We ran r²SCAN on an O atom (bonded to 2 In, 1 Ga and 1 Zn; 3.17 Å from the defect) (the higher in coupling of 2 such) at an O vacancy (charge +2; the missing O was bonded to 2 Ga and 1 Zn; nearest metals Zn at 2.3 Å, Ga at 2.5 Å, Ga at 2.7 Å, In at 3.3 Å and Ga at 3.8 Å) in low-density amorphous InGaZnO4 (5.24 g/cm³) (remark: such values missed their lab check; a learned potential made the glass; includes a lasting rearrangement of the glass) and found that its C_Q(¹⁷O) is 2.19 MHz and its η (EFG) is 0.72.